Simulation summary

- Si dangling bond (backed by three O) with P in place of the Si near the interface of SiO2 on Si(110), 4.3 Å into the a-SiO₂ from interface 2: DFT-HSE06 (remark: one site in one model; shallow levels aren't counted) thermodynamically stable charge state across the entire band gap of Si 0.00 e